compound  system  theory  remark  initial-state Ga 1s core-level binding energy shift relative to the Ga average in the defect-free film [eV]  ΔE$_{B}$(Ga 1s, initial state) with respect to the same site in the defect-free cell [eV]
amorphous InGaZnO4 of low density (4.75 g/cm³)  Ga atom (bonded to 4 O; 3.82 Å from the defect) at interstitial H (charge -1; as H on metal; nearest metals In at 1.7 Å, In at 3.0 Å, Ga at 3.2 Å, In at 3.3 Å and Zn at 3.6 Å)  r²SCAN  not checked against measurements; a learned potential made the glass; usually not the lowest form at this charge; without the cell's charged background, about 0.2 eV higher per unit of positive charge; with the core hole its sign may differ  0.10  -0.10